Computed values

| Crystal | Symmetry | Case | Method | Remark | Result |
|---|---|---|---|---|---|
| Zr₆N₅ (zirconium nitride) | No. 12 | H interstitial | r2SCAN | - | H binding energy (one added atom) 0.39 eV; ΔV_rel(H_i) -0.5 Å3; M_tot(host cell + one H atom) − M_tot(host cell) 0.00 μB |
| MgHg3Te4 | P-43m | interstitial H | r2SCAN+rVV10 | may include the filling of a band | H binding energy (one added atom) -1.45 eV |